DFT results

Crystal  Space group  Case  Theory  Remark  Result
V_S–NH complex near the a-Al<sub>2</sub>O<sub>3</sub>/monolayer MoS<sub>2</sub> interface  -  1.5 Å from interface 1 in monolayer MoS<sub>2</sub>  r²SCAN+rVV10  one site in one model; the passivant doesn't stay bonded at the defect; the same calculation in HSE06 missed its lab check  E(+2/+1) − E<sub>v</sub>, 1L-MoS<sub>2</sub> 0.06 eV; E(+2/0) − E<sub>v</sub>, 1L-MoS<sub>2</sub> 0.02 eV
amorphous-phase HfSiO<sub>4</sub>  -  reaction Hf-O + H2S → Hf-SH + H-O of one molecule with one Hf-O bond, single representative site, r(Hf–O) = 2.07 Å, 6 O on the attacked Hf, 1 Si + 2 Hf on the leaving O, angles to the bond 100°/141°  PBE0-D3(BJ) on r²SCAN+rVV10 geometries  not checked against measurements; a learned potential made the glass; the search is unsure in glasses with a metal  reactant complex energy with respect to the isolated molecule and the empty glass 1.09 eV
wurtzite AlN with Sr on 25% of the cation sites and Zr on 25% of the cation sites  -  stress-free, one quasi-random Al24Sr12Zr12N48 cell, uniform polarization reversal through the layered hexagonal structure  PBEsol  the same calculation in r2SCAN+rVV10 missed its lab check; real films switch at far lower fields  intrinsic switching field from the maximum slope of the energy path, forward 25.5 MV/cm; intrinsic coercive field for backward switching, from the steepest slope of the energy path 16.4 MV/cm
(0001) surface of α-quartz SiO<sub>2</sub> at 9.7 F nm⁻², after substitution of 0.7 O nm⁻² by 2 F apiece  -  cell area 1.44 nm²  HSE06//r²SCAN+rVV10  -  HOMO level of the slab's upper half relative to vacuum -10.52 eV; CBM of the slab's upper half vs. vacuum -1.88 eV
diamond(111) with 1 ML of H (one on each surface C atom)  -  band of the rock of CH3 bonded to N (the highest in wavenumber of 4 such; 3 modes per cell) at the reacting site after the step C-H* + Hf(NMe2)4 → C-Hf(NMe2)3* + HNMe2, simulation cell of 0.9 nm²  PBEsol  not checked against measurements; the product may have lower forms; rough, from few k-points  absolute IR intensity A per cell (E ∥ surface, both directions summed) 150 km/mol
iridium oxide  P4<sub>2</sub>/mnm, No. 136  Ge<sub>i</sub>  RPBE on r²SCAN geometries  not checked against measurements; it pushes an atom of Ir off its site  heat of solution of Ge from bulk germanium 3.25 eV
a-InGaO (In:Ga = 1:5)  -  Ga atom (bonded to 4 O at 1.81 to 1.91 Å), defect-free, melt-quenched sample 6  r²SCAN with semicore states  such values missed their lab check; a learned potential made the glass  quadrupole interaction constant C_Q of the ⁷¹Ga nucleus 29.1 MHz
O interstitial near the o-Hf<sub>0.5</sub>Zr<sub>0.5</sub>O<sub>2</sub>(100)/a-SiO<sub>2</sub> interface  -  depth of 4.4 Å in amorphous SiO<sub>2</sub> from interface 1, 2 Si neighbor(s) in charge state 0, 2 Si neighbor(s) in charge state -2  TASK  one site in one model; the defect moves or rebonds away from this site; not converged with the cell's size; its depth differs with its charge; the same calculation in HSE06 missed its lab check  Fermi energy, from the orthorhombic Hf<sub>0.5</sub>Zr<sub>0.5</sub>O<sub>2</sub> VBM, at which charge states -1 and -2 are equally stable 4.48 eV
bare TiN(100)  -  one impact of a neutral 25 eV H atom, incident along the normal, on a line that passes 1.08 Å from N at the top and 1.12 Å from Ti 0.2 Å below the top, slab at 0 K, at the moment of the greatest force on the projectile  PBEsol on r²SCAN geometries  not checked against measurements; one trajectory, not a mean; leaves out the loss to the electrons, which may be larger  PE vs. resting slab + distant projectile 19.41 eV
polar orthorhombic hafnium oxide  Pca2<sub>1</sub>, No. 29  N<sub>O</sub>-Sc<sub>Hf</sub> complex, lowest formation energy configuration for each q  DD-r²SCAN  the supercell may bias an open shell's anisotropy; not checked against measurements  linear strain dependence of the formation energy under in-plane biaxial tension on (001), defect charge +3, Fermi level pinned at the valence band edge -137 meV/%; strain coefficient of the formation energy for uniaxial stress along [100], tension positive, charge state q = +3, E<sub>F</sub> = VBM -66 meV/%
a-Si<sub>3</sub>N<sub>4</sub> surface model with NH<sub>2</sub> and NH terminations (areal densities of 4.3 and 4.3 nm⁻², respectively)  -  band of the Si-N stretch of NH2 bonded to Si (the lower in wavenumber of 2 such; one mode per cell) at the reacting site after the step N-H* + HfCl4 → N-HfCl3* + HCl, simulation cell of 1.2 nm²  r²SCAN+rVV10  not checked against measurements; one small patch, and a learned potential made the glass; the product may have lower forms  IR intensity per cell from the dynamic dipole normal to the surface 16 km/mol
Hf–O scission reaction between HF and a water-solvated hafnium silicate cluster (HfF<sub>3</sub>-OSi(OH)<sub>3</sub>)  -  1 M etchant, 3 more waters treated explicitly, bond from the metal to the incoming group forms first  ωB97M-V/SMD//B3LYP-D4  this method missed its lab check; the change with temperature is unreliable; the metal has fewer neighbors than in many solids, so may react far more easily than its film; the metal may hold too few waters; ωB97M-V's barriers on metals are below measured ones; forms with a further bridge, which can be much lower, were left out  Gibbs energy of activation at 80 °C taken as the largest increase from the reactants or any preceding minimum 30.8 kJ mol⁻¹; log10(k<sub>Eyring</sub>/s⁻¹) per bond at 80 °C with 1 mol/L etchant 8.3